RbGaSnTe3 (Cmcm)
functional: r²SCAN+rVV10
absorption cross section per unit volume of a small sphere in water from 400 to 700 nm: 7.0 μm²/μm³
absorption cross section per unit volume of a small sphere in water from 700 to 1350 nm: 2.5 μm²/μm³

Ca2Ag (Pnma, #62)
functional: r2SCAN meta-GGA
absorption cross section per unit volume of a small sphere in water from 400 to 700 nm: 68 μm²/μm³
absorption cross section per unit volume of a small sphere in water from 700 to 1350 nm: 4.7 μm²/μm³